Simulation summary

We ran DFT-HSE06 on a Cu interstitial neighboring Si-site Ge (Cu$_\text{i}$–Ge$_\text{Si}$) in low quartz (silicon(IV) oxide) (charge 0, spin 1/2, about C1 symmetry, nucleus: O with 1 Si at 1.60 Å and 1 Ge at 1.76 Å, 3.75 Å from the atom with the most spin) (remark: this charge is never the stable one) and found that its p-orbital spin population in the atom's PAW sphere is 0.015 electrons. We ran DFT-HSE06 on a H interstitial neighboring Si-site vanadium in 4H-carborundum (4H polytype, charge -1, spin 1/2, on the hexagonal site of Si, about Cs symmetry, nucleus: Si with 4 C at 1.84 to 1.89 Å, 3.13 Å from the atom with the most spin, mean of 2 alike) (remark: a mean over unlike nuclei or directions; the isotropic part lacks core polarization) and found that its isotropic HFCC of ²⁹Si is -18.9 MHz and its silicon-29 dipolar hyperfine coupling constant (A∥ − A$_{iso}$)/2 is -1.29 MHz. We ran r2SCAN with semicore states on an O atom (bonded to 1 In and 3 Zn at 1.96 to 2.16 Å) in amorphous In-Ga-Zn-O (In:Ga:Zn = 5:1:6) (undefected host, quenched structure no. 7) (remark: such values missed their lab check; a learned potential made the glass) and found that its oxygen-17 quadrupolar coupling C_Q is -2.28 MHz. We ran rev-vdW-DF2 on gaseous C10H24Cl2GeN6 (SMILES CN(C)C(=[N][Ge]([Cl])([Cl])[N]=C(N(C)C)N(C)C)N(C)C) (from the crystal with space group P21/c, 4 formula units per primitive cell) and found that its lowest harmonic vibrational wavenumber is 28 1/cm. When Zr on Al's site next to a vacancy of Al in wurtzite AlN (P63mc) (charge -1, spin 1/2, about C1 symmetry, nucleus: Zr with 5 N at 1.93 to 2.52 Å, part of the defect, 4.27 Å from the atom with the most spin) is calculated with PBEsol on HSE06 geometries (remark: the sign means little, as η is near 1), the ⁹¹Zr quadrupole coupling constant C$_{Q}$ is -41.0 MHz. We ran optB88-vdW on rev-vdW-DF2 geometries on an ordered monolayer of the phosphonic acid C8H19O3P (R-PO(OH)2 → RPO3H* + ½ H2, R = octyl) on bare Pd(111) surface (surface density 5.09 molecules per nm², 1 in each cell) (remark: not checked against measurements; r2SCAN+rVV10's magnetism here may be an artefact) and found that its reaction energy per molecule relative to the uncoated surface and gas-phase molecules (negative = favorable) is -1.82 eV. We ran DFT-r2SCAN on a H interstitial neighboring La-site Ge (H$_\text{i}$–Ge$_\text{La}$) in hexagonal lanthanum sesquioxide (charge +2, C1 symmetry, further mode above the host's phonon bands: the 2nd highest of 4, largest on an O with 1 Ge, 3 La and 7 O as neighbours) and found that its harmonic frequency is 698 1/cm. When the reaction of adsorbed HI with adsorbed Cl to give adsorbed HCl and adsorbed I on Rh(111) pre-covered with 6.0 Cl atoms per nm² (1.01 nm² of surface per periodic cell) is calculated with harmonic transition-state theory on rev-vdW-DF2 (remark: this method missed its lab check on clean surfaces' barriers; the barrier may be too low, as DFT didn't follow the whole path; DFT didn't follow the whole path), the common logarithm of the rate constant of the forward reaction in s⁻¹ per site, at 200 °C and unit coverages is 5.9, the common logarithm of the rate constant of the forward reaction in s⁻¹ per site, at 300 °C and unit coverages is 7.1, the common logarithm of the rate constant of the forward reaction in s⁻¹ per site, at 400 °C and unit coverages is 7.8 and the log10 of the reverse rate constant in s⁻¹ at 300 °C, per site at unit coverages is 2.2. When a Zn atom (bonded to 4 O; 3.16 Å from the defect) at an O vacancy with one H 4.4 Å away (charge +1; as H on metal; the missing O was bonded to 2 Ga and 1 Zn; the metals nearest to the vacant site are Ga at 1.8 Å, Ga at 2.0 Å, Zn at 2.7 Å, Zn at 2.9 Å and Zn at 3.2 Å) in a-InGaZnO$_{4}$ (cooling rate 3 K/ps) is calculated with HSE06 on r2SCAN geometries (remark: such values missed their lab check; a learned potential made the glass), the nuclear quadrupole coupling constant C_Q of ⁶⁷Zn is -19.5 MHz. We ran HSE06 on r2SCAN geometries on an O atom (bonded to 1 In and 3 Zn; to 2 In and 2 Zn without the defect; 3.09 Å from the defect) at an O vacancy (charge 0; the missing O was bonded to 1 Ga and 3 Zn; nearest metals Ga at 1.6 Å, Zn at 1.7 Å, Zn at 1.9 Å, Zn at 2.4 Å and Zn at 3.4 Å) in amorphous In-Ga-Zn-O (In:Ga:Zn = 2:1:3) (remark: such values missed their lab check; a learned potential made the glass) and found that its oxygen-17 quadrupolar coupling C_Q is 2.26 MHz. We ran G0W0@ωB97X-D3(BJ)//ωB97X-D3(BJ) on gaseous WH2Cl4 (name: tetrachlorodihydridotungsten) (remark: not checked against measurements) and found that its BE of occupied level 7 (levels counted from the highest, degeneracies grouped) is 13.9 eV, its BE of occupied level 8 (levels counted from the highest, degeneracies grouped) is 14.2 eV, its BE of occupied level 9 (levels counted from the highest, degeneracies grouped) is 14.2 eV, its BE of occupied level 10 (levels counted from the highest, degeneracies grouped) is 15.1 eV, its BE of occupied level 11 (levels counted from the highest, degeneracies grouped) is 15.5 eV and its BE of occupied level 12 (levels counted from the highest, degeneracies grouped) is 25.1 eV. When the surface reaction CH$_{3}$CCH* + O* ⟶ CH$_{2}$CCH* + OH* on the Ir(100) slab is calculated with harmonic transition-state theory on RPBE//rev-vdW-DF2, the common logarithm of the rate constant of the forward reaction in s⁻¹ per site, at 200 °C and unit coverages is 1.0, the common logarithm of the rate constant of the forward reaction in s⁻¹ per site, at 300 °C and unit coverages is 3.0, the common logarithm of the rate constant of the forward reaction in s⁻¹ per site, at 400 °C and unit coverages is 4.5 and the log10 of the reverse rate constant in s⁻¹ at 300 °C, per site at unit coverages is 3.3. When an individual Zn atom on an uncovered GaAs(110) substrate is calculated with transition-state theory on HSE06//r2SCAN+rVV10 with r2SCAN+rVV10's prefactor (remark: the same calculation in r2SCAN+rVV10 missed its lab check on barriers), the single-path hopping rate in the second most favorable direction at 25 °C is 1600 s⁻¹, the single-path hopping rate in the second most favorable direction at 100 °C is 180000 s⁻¹, the single-path hopping rate in the second most favorable direction at 250 °C is 4e+07 s⁻¹ and the single-path hopping rate in the second most favorable direction at 400 °C is 8e+08 s⁻¹. When the gas-phase dissociative ionization e⁻ + Ru(CO)(tBu-dad) → Ru(CO)⁺ + tBu-dad + 2 e⁻ (tBu-dad: 1,4-di-tert-butyl-1,4-diazabutadiene) is calculated with B2GP-PLYP-D3(BJ)//ωB97X-D3(BJ) (remark: not checked against measurements; a ground state's spin is unsure), the E$_{th}$ (thermochemical, 0 K) is 10.88 eV. We ran DFT-r2SCAN on Zn at the coincidence interface of Rh(111) with N-terminated TiN(111) (one solute atom per 1.00 nm², matched at 16:13 surface cells, rotated by 13.9°, TiN strained by -0.4% and -0.4%) (remark: this method missed its lab check; an idealized interface, with no sites tried inside the TiN; the host has moments that may be an artifact) and found that its ΔW$_{sep}$ per solute atom (Rice-Wang), solute on the TiN fracture surface, negative for embrittlement is 0.40 eV and its solute-induced change in the work of separation per unit area, with the solute left on the TiN fracture surface is 0.06 J/m^2. We ran RPBE on rescaled r2SCAN geometries on the F-H pair (F off-centre on a vacant Ru site and interstitial H) in Ru (P63/mmc) (96-site supercell, 3.55 Å apart, sharing no host neighbours, F beside 3 Ru, H beside 6 Ru) (remark: not checked against measurements; may include binding to the vacancy beside F; the interaction reaches far, so further shells and periodic images may matter) and found that its E$_{b}$ (positive if bound) is 0.064 eV.